amorphous SiO2 with 4.1 OH per nm², reaction O-[C2H6ClSi]* + HfCl4 → O-HfCl3* + [C2H6ClSi]Cl at a full inhibitor layer of dichlorodimethylsilane (bound by SiMe2Cl2 + H* → SiC2H6Cl* + HCl; 2.8 per nm²), less one molecule per cell,, 1.45 nm² cell by HSE06-D3(BJ)//r2SCAN+rVV10 (remark: not checked against measurements; one patch of a glass that a learned potential made; the slab has a lower form) -> ETS relative to the separated reactants 1.24 eV, activation barrier from the adsorbed state 2.27 eV, reaction energy before product desorption, relative to the separated reactants -0.04 eV, reaction energy between isolated reactants and isolated products -0.13 eV